First-principles data

Task: estimate the WC result for wolframite-type MgMoO4 (remark: doubtful: it includes the strain energy of another functional's geometry).
Answer: E_f -2.3 eV/atom
In experiments on MgMoO4 (C2/m), the formation enthalpy is -335.5 kcal/mol, or -2.425 eV/atom (298 K).

Q: What does PBEsol+DMFT give for wolframite-type InVO4?
A: The max. long-lived d moment (PM state) is 0.000 μ_B and the instantaneous d-shell moment (maximum over sites) is 1.454 μ_B.

Task: estimate the r2SCAN meta-GGA result for orthorhombic Hf2Zr4Pt3Rh3 (Pmmn, #59) (2 + 2 superlattice).
Answer: E_f -1.1 eV/atom

Task: estimate the PBEsol+U+SOC result for tetragonal NdSF (P4/nmm, #129).
Answer: net spin moment 1.0 μB/atom

Task: estimate the r2SCAN+D3(BJ) result for a 2D form of Te2Se.
Answer: E_f 0.2 eV/atom

Q: What does WC give for MoWB4 (R3m) (1 + 1 superlattice) (remark: doubtful: it includes the strain energy of another functional's geometry)?
A: The E_f is -0.5 eV/atom.

Task: estimate the PET-MAD-S 1.6 (machine-learned potential) result for orthorhombic W4RuRhAg2 (Pmma, #51) (2 + 2 superlattice).
Answer: VRH shear modulus G 66.77 GPa, Hill-averaged Young's modulus 183.4 GPa, Poisson's ratio (Voigt–Reuss–Hill average) 0.373, longitudinal wave speed cL in a polycrystal 4.590 km s⁻¹, isotropic aggregate VS 2.063 km s⁻¹ and Debye characteristic temperature from elastic data 279.1 K

Task: estimate the DD-PBE0 result for B2AsP (P-4m2) (4 + 4 superlattice).
Answer: threshold energy for strong absorption (10 per micrometer) 3.986 eV, R at 589 nm 25.95 %, refractive index at 589 nm 3.076, Im(ñ) at 589 nm 0.002, refractive index at 193 nm 5.196 and Im(ñ) at 193 nm 3.303

Q: What does DFT (PBEsol) give for trigonal ordered CuCNSe0.5S0.5 (P3m1, #156) (1 + 1 superlattice)?
A: The directionally averaged hole effective mass (harmonic mean) is 0.578 mₑ.

Task: estimate the DFT (PBEsol) result for monoclinic ordered TiCoSi0.5Ge0.5 (P21/m, #11) (2 + 2 superlattice).
Answer: mean atomic volume 13 A^3/atom

Task: estimate the r2SCAN meta-GGA result for monoclinic ordered In0.25Ga0.25Al0.5Sb0.5As0.5 (P2, #3) (1 + 1 superlattice).
Answer: mass density 5.933 g/cm^3, mean NN distance 2.668 angstrom, unit cell dimension a 3.141 angstrom, lattice parameter b 7.552 angstrom, unit-cell edge length c 7.455 angstrom and conventional-cell β 90.02 degrees

Task: estimate the r2SCAN meta-GGA result for triclinic ordered SrSbO2Br0.5Cl0.5 (P-1, #2) (2 + 2 superlattice).
Answer: E_f -2.3 eV/atom